{"formula": "CsCl-type AlRu", "case": "elements: metals", "xc": "GGA-PBEsol", "energy cost of the most favourable interchange of two atoms of different species [eV]": 2.23}
{"formula": "Ta3Co4Zn", "sg": "R-3m", "case": "elements: metals", "xc": "r²SCAN", "energy cost of the most favourable interchange of two atoms of different species [eV]": 0.51}
{"formula": "NaSe2Ta", "sg": "P-6m2", "case": "elements: metals", "xc": "r2SCAN+rVV10", "energy cost of the most favourable interchange of two atoms of different species [eV]": 5.67}
{"formula": "Li2Ni2(SO4)3", "sg": "C2/c", "case": "elements: metals", "xc": "r2SCAN+U", "energy cost of the most favourable interchange of two atoms of different species [eV]": 0.37}